DFT results

[PBEsol] orthorhombic CaYb (space group Pmmn): lattice parameter a = 3.792 Å, cell length b = 5.404 Å, c-axis length = 15.19 Å, calculated density = 4.548 g/cm3, mean nearest-neighbor separation = 3.772 Å, min. Ca–1NN distance = 3.782 Å
[HSE06] orthorhombic BaSrHfZrO₆ (space group Pmmm): theoretical direct band gap = 4.977 eV
[EAM (force field)] trigonal PtNiAl (space group P3m1) (remark: doubtful: it relaxed to a cell whose proportions differ from the given one's by over 8%): lowest zone-center optical phonon frequency (negative if imaginary) = 87.45 cm⁻¹
[r2SCAN] monoclinic PtCrO₂ (space group C2/m): N(E) within ~0.4 eV of E_F = 0.129 states/eV per atom, maximum local spin moment = 2.808 μB